1. Ba2ZrS4 (space group I4/mmm), +0.5% biaxial strain in the (001) plane: HSE06@PBE computed smallest valence-to-conduction band gap at the same k-point 1.782 eV